Computed values

formula & symmetry & system & functional & remark & result \\
\hline
PdIn & Pm-3m & - & DFT-HSE06 & - & density of electronic states g(E) within roughly 0.4 eV on either side of the Fermi level 0.274 states/eV per atom \\
SrAl2Ge2O8 & P-3 & - & DFT-r2SCAN & - & C44 31.29 GPa; polycrystalline Poisson's ratio ν (Hill average) 0.316; polycrystalline longitudinal sound velocity 6.329 km s⁻¹; shear sound speed (polycrystalline) 3.282 km s⁻¹; Debye temperature ΘD from the average sound velocity 447.0 K \\
PtPdTe3S & - & Cu incorporated on the Pt sublattice in a sheet, site fraction 1/4 & DFT-HSE06 & - & density of electronic states g(E) within roughly 0.4 eV on either side of the Fermi level 0.293 states/eV per atom \\
tetragonal AuAg5 (110) surface & P4/mmm & thickness t = 4.1 Å & DFT-r2SCAN & - & surface energy σ 1.05 J m-2 \\
rhombohedral Sc4Co2Cu & R-3m & - & PET-OMat-S (machine-learned potential) & - & E_form -0.25 eV/atom \\
tetragonal WFeIr6 & P4/mmm & Au incorporated on the Ir sublattice (site 2 of 2), site fraction 1/24 & SOGGA & - & density of electronic states g(E) within roughly 0.4 eV on either side of the Fermi level 0.689 states/eV per atom; cell spin magnetic moment 0.000 Bohr magnetons; largest local magnetic moment (spin contribution) 2.971 Bohr magnetons \\
rhombohedral LaSb5O12 & R-3m & Sm incorporated on the La sublattice, site fraction 1/4 & PET-OMat-S (machine-learned potential) & - & ΔE_sub 0.54 eV \\
rhombohedral CsTlBr2 & R-3m & Te incorporated on the Br sublattice, site fraction 1/14 & DFT (LDA) & doubtful: it includes the strain energy of another functional's geometry & ΔE_sub 3.01 eV \\
tetragonal LaRhPdIn2 (100) surface & P4/nmm & thickness t = 9.1 Å & DFT-HSE06 & - & density of electronic states g(E) within roughly 0.2 eV on either side of the Fermi level 0.482 states/eV per atom \\
Rb2GeClBr3 & Immm & (100) surface, 12.9 Å film & DFT-HSE06 & - & computed Eg (direct) 2.141 eV \\
cubic MnCu3Te4 & P-43m & - & DFT-PBEsol & - & E_form -0.07 eV/atom \\
Fe8Pt3Ni & Pmmm & neutral Ni vacancy, 48-atom cell, from the pure elements & DFT-r2SCAN & - & defect formation enthalpy ΔHf 1.67 eV \\
Al2PAs & P-6m2 & S substituting for As, 1 in 9 & DFT-PBEsol & doubtful & density of electronic states g(E) within roughly 0.4 eV on either side of the Fermi level 0.145 states/eV per atom \\
tetragonal Cd4MnSe4Te & I-4 & P incorporated on the Te sublattice, site fraction 1/4 & r²SCAN+rVV10 & - & cell spin magnetic moment 19 Bohr magnetons; largest local magnetic moment (spin contribution) 4.387 Bohr magnetons \\
orthorhombic KLi2Sb (010) surface & Pmmn & thickness t = 14.0 Å & r²SCAN+rVV10 & doubtful: it includes the strain energy of another functional's geometry & surface energy σ 0.44 J m-2 \\
cubic LiPF6 (110) surface & Fm-3m & thickness t = 12.9 Å & DFT-r2SCAN & - & computed Eg (direct) 8.165 eV \\